When oxygen vacancy near the SiO2/GaN(1-100) interface (a-SiO2 side, 0.7 Å from interface 1, local coordination 1 Ga + 1 Si) is calculated with TASK (remark: one site in one model; one charge is only metastable; the same calculation in HSE06 missed its lab check), the transition level above valence band of GaN (+2/+1) is -0.08 eV. We ran DFT-HSE06 on the Ga_Si defect near the interface of Si3N4 with the polar faces of GaN (5.0 Å into the amorphous Si3N4 from interface 2, the N face, (000-1), of GaN against Si3N4, at a site bonded to 4 N) (remark: one site in one model; this method missed its lab check) and found that its transition level above valence band of GaN (0/-1) is 2.15 eV, its transition level below conduction band of GaN (0/-1) is 1.06 eV, its transition level above valence band of amorphous Si3N4 (0/-1) is 1.73 eV and its transition level below conduction band of amorphous Si3N4 (0/-1) is 2.72 eV. We ran DFT-r2SCAN on a Ga vacancy near the interface of Al2SiO5 on GaN(0001) (6.1 Å into the GaN from interface 1, the Ga face, (0001), of GaN against Al2SiO5, at a site bonded to 4 N) (remark: one site in one model; the defect moves or rebonds away from this site; not converged with the cell's size; the same calculation in HSE06 missed its lab check) and found that its transition level above valence band of GaN (+3/0) is 0.17 eV. When carbon on the gallium site near the Al2O3/GaN(0001) interface (depth 3.3 Å in the GaN, Ga-polar (0001) face against Al2O3, interface 1) is calculated with DFT-HSE06 (remark: one site in one model; a metastable level; this method missed its lab check), the transition level above valence band of GaN (+2/+1) is 0.42 eV, the transition level above valence band of GaN (+1/0) is 3.16 eV and the transition level above valence band of GaN (0/-1) is 3.07 eV. We ran DFT-r2SCAN on an H interstitial near the interface of pseudomorphic Al0.5Ga0.5N with GaN(0001) (N-face (000-1) GaN against Al0.5Ga0.5N, interface 2, 5.1 Å into the GaN, neighbours 1 N (charge +1) or 3 Ga (charge -1)) (remark: one site in one model; a metastable level in HSE06; the same calculation in HSE06 missed its lab check) and found that its transition level above valence band of GaN (0/-1) is 1.49 eV.